Computed values

HoAgSe₂ (P4̄2₁m), permittivity: PBEsol by an optimally tuned hybrid (PBE-based, from PBEsol's permittivity) (remark: 4f levels left out) -> calculated difference between the minimum direct gap and the fundamental gap with the optimally tuned hybrid functional 0.00 eV, optimally tuned αSR 33.0 %, WF spread Ω for the orbital used to tune the hybrid 2.50 Å²
LuHS₂ (P2₁/m) by an optimally tuned hybrid (PBE-based, with a spin-orbit correction) -> calculated difference between the minimum direct gap and the fundamental gap with the optimally tuned hybrid functional 0.11 eV
KYSe2 (R-3m) by an optimally tuned hybrid (PBE-based, with a spin-orbit correction) -> calculated difference between the minimum direct gap and the fundamental gap with the optimally tuned hybrid functional 0.99 eV
NaCuTe (P4/nmm) by an optimally tuned hybrid (PBE-based, with a spin-orbit correction) -> calculated difference between the minimum direct gap and the fundamental gap with the optimally tuned hybrid functional 0.00 eV
LiCuO₂ (C2/m) by an optimally tuned hybrid (PBE-based, with a spin-orbit correction) -> calculated difference between the minimum direct gap and the fundamental gap with the optimally tuned hybrid functional 0.49 eV
KTaCl₆ (I4̄) by an optimally tuned hybrid (PBE-based, with a spin-orbit correction) -> calculated difference between the minimum direct gap and the fundamental gap with the optimally tuned hybrid functional 0.00 eV
Hg2AuS2F (C2) by an optimally tuned hybrid (PBE-based, with a spin-orbit correction) -> calculated difference between the minimum direct gap and the fundamental gap with the optimally tuned hybrid functional 0.09 eV
NaTbO₂ (C2), permittivity: PBEsol by an optimally tuned hybrid (PBE-based, from PBEsol's permittivity) (remark: 4f levels left out) -> calculated difference between the minimum direct gap and the fundamental gap with the optimally tuned hybrid functional 0.05 eV, optimally tuned αSR 27.6 %, WF spread Ω for the orbital used to tune the hybrid 1.11 Å²
beta-Li₃PO₄ (Pmn2₁) by an optimally tuned hybrid (PBE-based) -> calculated difference between the minimum direct gap and the fundamental gap with the optimally tuned hybrid functional 0.13 eV, optimally tuned αSR 38.3 %, WF spread Ω for the orbital used to tune the hybrid 1.80 Å²
HfMoO₄(TeO₃) (P3) by an optimally tuned hybrid (PBE-based, with a spin-orbit correction) -> calculated difference between the minimum direct gap and the fundamental gap with the optimally tuned hybrid functional 0.18 eV
CsNa₂BP₂ (I4/mmm) by an optimally tuned hybrid (PBE-based, with a spin-orbit correction) -> calculated difference between the minimum direct gap and the fundamental gap with the optimally tuned hybrid functional 0.15 eV
RbSb (P2₁2₁2₁) by an optimally tuned hybrid (PBE-based, with a spin-orbit correction) -> calculated difference between the minimum direct gap and the fundamental gap with the optimally tuned hybrid functional 0.00 eV